Computed values

TlHg₂GaSe₄ [I222], gap: HSE06, wavelength: 589, thickness: 500 by r2SCAN with independent particles and HSE06's gap, at long wavelengths → long-wave refractive index by independent particles 2.65, long-wave birefringence by independent particles 0.404
CdTiO3 [R3c], gap: HSE06, wavelength: 589, thickness: 500 by r2SCAN with independent particles and HSE06's gap, at long wavelengths → long-wave refractive index by independent particles 2.28, long-wave birefringence by independent particles 0.116